First-principles data

At the r²SCAN level, Zr2Ir3Si in R-3m shows a ρλ along the worst axis of 16.4 ×10⁻¹⁶ Ω m².

At the r²SCAN level, Ti10BBi6 in P-31m shows a ρλ along the worst axis of 38.7 ×10⁻¹⁶ Ω m² and a current spin polarisation P of -22 %.